r2SCAN+rVV10 gives Ag2Te2O5 in Ima2 a minimum tellurium–oxygen bond distance d_min of 1.85 Å and a minimum silver–oxygen bond distance d_min of 2.22 Å.
r²SCAN gives a random substitutional alloy of Cr0.25V0.75B in Cmcm an E_form of -0.8 eV per atom.
r²SCAN predicts that the Tb5Tl3 (100) surface in I4/mcm (outermost layer Tb, subsurface Tl) has a workfunction of 3.5 eV.
HSE06 gives the CdZn7Se8 (210) surface in F-43m (outermost layer Se (out of 3 Se), subsurface Se, from the bulk band edges) an electron affinity (EA) of 4.5 eV.
r²SCAN predicts that a (10-11) slab of nitratine (sodium nitrate) (outermost layer a half-occupied layer of NaO2, subsurface NO) has a calculated surface bandgap E_g of 3.42 eV.
r2SCAN+rVV10 with HSE06 band edges gives a Mg atom occupying an In lattice site in SrIn2S4 (strontium indium sulfide) in Fddd (lattice site 32h, frac. coords 0.09 0 0.95, in the growth limit where the defect forms most readily) (remark: further charges may be stable) a ΔE_f(q = 0) with the Fermi energy at the VBM of 1.36 eV and a ΔE_f(q = -1) with the Fermi energy at the VBM of 2.11 eV.
r2SCAN+rVV10 predicts that a random substitutional alloy of Al0.867Mn0.133Sb in F-43m has an average first-neighbour Al–Sb interatomic distance of 2.67 Å and an average first-neighbour Mn–Sb interatomic distance of 2.68 Å.
r²SCAN gives the LaMg11Ag (001) surface in C2/m (outermost layer a half-occupied layer of MgAg, subsurface 2 Mg) a scalar surface stress ½ Tr f (positive if tensile) of 0.4 N/m.
PBE0 predicts that a complex of a Ca atom occupying a Hf lattice site and a N atom occupying an O lattice site in monoclinic hafnium oxide (remark: the host may rearrange around Ca_Hf–N_O(+4); Ca_Hf–N_O(+4) may not be converged; the host may rearrange around Ca_Hf(0)) has a pairing energy (Ca_Hf^0 + N_O^+4 -> (Ca_Hf–N_O)^+4, positive = bound) of 1.85 eV.
r²SCAN predicts that the CoNi2 (011) surface in Immm (outermost layer Ni, subsurface Co) has a workfunction of 4.8 eV.
r2SCAN+rVV10 gives NaBr·2H2O in P21/c a calculated bandgap in the monolayer limit of 4.64 eV and a calculated minimum direct band gap of the monolayer of 4.65 eV.
r²SCAN gives the famatinite-type Cu3AsSe4 (110) surface (outermost layer Cu2Se2, subsurface CuAsSe2) a workfunction of 5.5 eV.